Simulation summary

- the reaction cyclo[CH(SiCl2)CHCHCHCH]* → cyclo[CH(SiCl)CHCHCHCH]* + Cl* on Si-terminated Mo5Si3(110): rev-vdW-DF2 (remark: the barrier may be too low, as DFT didn't follow the whole path) stretched Cl-Si bond length in the TS geometry (bond breaking) 2.60 Å, magnitude of the TS imaginary frequency with the slab atoms held fixed 32 1/cm, net Bader charge of the adsorbate at the transition state -1.63 e, zero-point energy correction to the forward activation energy -0.02 eV
- decomposition of SiClI2* into SiI2* and Cl* over the Mo/Si-terminated (110) facet of MoSi2 in its tetragonal phase: rev-vdW-DF2 stretched Cl-Si bond length in the TS geometry (bond breaking) 3.02 Å, magnitude of the TS imaginary frequency with the slab atoms held fixed 46 1/cm, net Bader charge of the adsorbate at the transition state -0.68 e, zero-point energy correction to the forward activation energy -0.01 eV